Crystal	Space group	Case	Functional	Remark	Result
ZrPd14Au	P4/mmm	neutral C interstitial, 32-atom cell, from the pure elements	hybrid DFT (HSE06)	doubtful: it includes the strain energy of another functional's geometry	defect formation energy 0.17 eV
Ni2CoTe2(0 1 0) surface	Ibam, orthorhombic	slab thickness = 5.2 Å	HISS	-	calculated band gap 0.00 eV
MgScGa	P63/mmc	(10-10) surface, 4.1 Å film	DFT-PBEsol	-	WF 3.46 eV
pentavanadium octasulfide (V5S8)	C2/m, monoclinic	-	DFT (r2SCAN)	-	unit cell dimension a 11.36 Å; c 8.007 Å; β angle of the conventional unit cell 133.7 °